Calculated properties

Formula; Case; Theory; Remark; IR intensity per cell from the dynamic dipole normal to the surface [km/mol]
alpha-cristobalite SiO2 (101) surface carrying 4.9 × 10¹⁴ single silanols/cm²; "band of the Si-O stretch of O bonded to Mo and Si (mixed with the Mo-O stretch of O bonded to Mo and Si; one mode per cell) at the reacting site after the step O-Mo(NMe2)3* → O-MoH(NMe2)2* + MeN=CH2 (earlier: Mo(NMe2)4 binds at O-H and loses NMe2 as HNMe2), 1.6 nm² cell"; rev-vdW-DF2; "not checked against measurements; the product may have lower forms"; 370